Simulation summary

With r²SCAN, we obtain for Co at the Σ5 symmetric tilt grain boundary on the (310) plane with [001] tilt axis in fcc Cu (solute concentration at the boundary of 1 atom/0.81 nm²) (remark: not checked against measurements) an E(solute at its most stable site on either fracture surface) − E(solute on a substitutional site in bulk Cu) of 0.01 eV.